First-principles data

amorphous InGaZnO₄ generated with a cooling rate of 270 K/ps, 11 non-hydroxyl O atoms (those within 4 Å of the defect) at interstitial H (charge +1; as a hydroxyl; nearest metals Zn at 2.6 Å, Ga at 2.7 Å, In at 2.7 Å, Zn at 2.7 Å and Zn at 2.8 Å)
functional: r2SCAN
remark: not checked against measurements; a learned potential made the glass; without the cell's charged background, about 0.2 eV higher per unit of positive charge
mean initial-state O 1s core-level shift (CLS) in binding energy vs. the same atoms without the defect: 0.04 eV